{"compound": "BeAg2SiS4", "space_group": "C2, No. 5", "system": "C2 order", "method": "DFT (PBEsol)", "atomic volume [Å³ per atom]": 18.8}